First-principles data

r2SCAN predicts that a two-dimensional (2D) nanosheet of RhNb2S6 has an electronic density of states near the Fermi level (within about 0.4 eV) of 0.306 states/eV per atom. SG4 gives a Cd_Cu center (next to 2 Co, 6 Cu and 6 Ti) in Cu3CoTi4 (P4mm) (1 out of 12) an electronic density of states near the Fermi level (within about 0.4 eV) of 0.900 states/eV per atom. PBEsol predicts that Sr2AuZn3 (Fmmm) has an electronic density of states near the Fermi level (within about 0.4 eV) of 0.612 states/eV per atom. TASK predicts that a Ti_Si center in alpha-FeSi2 (1 out of 16) has an electronic density of states near the Fermi level (within about 0.4 eV) of 0.372 states/eV per atom. HSE06 predicts that B substituting for C (site 1 of 4) in SnSi5C4Ge2 (Pmm2) (1 in 16) has an electronic density of states near the Fermi level (within about 0.4 eV) of 0.078 states/eV per atom. MS-PBEl gives CuRhMg2Ba4 (P-6m2) an electronic density of states near the Fermi level (within about 0.4 eV) of 0.849 states/eV per atom. HISS predicts that Ga2Ni3Y (P6/mmm) has an electronic density of states near the Fermi level (within about 0.4 eV) of 0.379 states/eV per atom. HISS predicts that a Li_Ge center in A15 Nb3Ge (Pm-3n) (25% Li-doped) (remark: doubtful: the average over energy may be far from the value at the Fermi level itself, and can even change the other way) has an electronic density of states near the Fermi level (within about 0.4 eV) of 0.840 states/eV per atom. r2SCAN gives Sn2SbTe4 (Fdd2) an electronic density of states near the Fermi level (within about 0.4 eV) of 0.365 states/eV per atom. PBEsol gives Hf substituting for Zr in ZrPtGa (P-62c) (1 in 12) an electronic density of states near the Fermi level (within about 0.4 eV) of 0.400 states/eV per atom. HSE06 gives a neutral V_Ti center in TiCuAg2S4 (I-42m) (40 atoms/cell) (remark: doubtful: the average over energy may be far from the value at the Fermi level itself, and can even change the other way) an electronic density of states near the Fermi level (within about 0.4 eV) of 0.436 states/eV per atom. r²SCAN+SOC gives Ta4SiSe8 (F-43m) an electronic density of states near the Fermi level (within about 0.4 eV) of 0.510 states/eV per atom. r2SCAN gives Ti5ZrHfSc (Amm2) an electronic density of states near the Fermi level (within about 0.4 eV) of 0.995 states/eV per atom and a ΔH_mix relative to ScHfZr6 (Amm2) and ScHfTi6 (Amm2) of 4.507 meV atom⁻¹. PBEsol predicts that a neutral Ti vacancy in Ti6N (P-31m) (28-atom cell) has an electronic density of states near the Fermi level (within about 0.4 eV) of 1.053 states/eV per atom. r2SCAN gives a Hg_Zn center (6-fold site) in Zn2Ta (P63/mmc) (1 out of 24) an electronic density of states near the Fermi level (within about 0.4 eV) of 0.547 states/eV per atom. rMS-RPBEl gives a W_Ru center in B2 RuTi (Pm-3m) (1 out of 16) an electronic density of states near the Fermi level (within about 0.4 eV) of 0.313 states/eV per atom. SOGGA gives a Sc_Y center in PdY2Ca (P4/mmm) (1 out of 16) an electronic density of states near the Fermi level (within about 0.4 eV) of 1.149 states/eV per atom. rev-vdW-DF2 gives Nb3Te2 (I4/mmm) an electronic density of states near the Fermi level (within about 0.4 eV) of 0.561 states/eV per atom. r2SCAN predicts that a neutral As_i center in Zr7As4 (P-1) (44 atoms/cell) (remark: doubtful: the average over energy may be far from the value at the Fermi level itself, and can even change the other way) has an electronic density of states near the Fermi level (within about 0.4 eV) of 0.569 states/eV per atom. r2SCAN predicts that a W_Ta center (next to 3 Mo and 11 Ta) in MoTa6 (R-3m) (1 out of 24) has an electronic density of states near the Fermi level (within about 0.4 eV) of 1.074 states/eV per atom. r2SCAN predicts that Ti2Zr3Mg (P4/mmm) has an electronic density of states near the Fermi level (within about 0.4 eV) of 1.034 states/eV per atom. LDA gives a neutral W vacancy in NbWGeSi3 (P4mm) (24-atom cell) an electronic density of states near the Fermi level (within about 0.4 eV) of 0.326 states/eV per atom. r2SCAN gives a neutral Be_W center in WBe12 (I4/mmm) (52 atoms/cell) an electronic density of states near the Fermi level (within about 0.4 eV) of 0.136 states/eV per atom. r²SCAN+SOC gives an Ag_In center (4-fold site) in In3Zn4La2Mg (C222) (1 out of 9) an electronic density of states near the Fermi level (within about 0.4 eV) of 0.432 states/eV per atom. rVV10 predicts that a Cl_C center in rhombohedral Ni3C (1 out of 8) (remark: doubtful: the average over energy may be far from the value at the Fermi level itself, and can even change the other way) has an electronic density of states near the Fermi level (within about 0.4 eV) of 0.650 states/eV per atom. r2SCAN gives a P_Se center (next to 1 Mo and 2 Ti) in NbMo2TiSe8 (Pmm2) (1 out of 16) an electronic density of states near the Fermi level (within about 0.4 eV) of 0.447 states/eV per atom. PBEsol predicts that an O_C center (site 3 of 3) in Ta3Zr2C5 (R-3m) (20% O-doped) has an electronic density of states near the Fermi level (within about 0.4 eV) of 0.379 states/eV per atom. BEEF-vdW predicts that MoPd12 (Im-3) has an electronic density of states near the Fermi level (within about 0.4 eV) of 1.206 states/eV per atom. LAK gives Pd6NbSc (P4/mmm) an electronic density of states near the Fermi level (within about 0.4 eV) of 0.416 states/eV per atom. r2SCAN predicts that a Hg_Cd center in CdNaK2F6 (I4/m) (1 out of 4) has an electronic density of states near the Fermi level (within about 0.4 eV) of 0.528 states/eV per atom. LDA gives an In_Si center in Al6CoSi2 (P31m) (1 out of 12) an electronic density of states near the Fermi level (within about 0.4 eV) of 0.269 states/eV per atom. LDA predicts that Sc substituting for Ti (11-fold site) in Ti2Si3 (Fmmm) (1 in 12) has an electronic density of states near the Fermi level (within about 0.4 eV) of 0.374 states/eV per atom.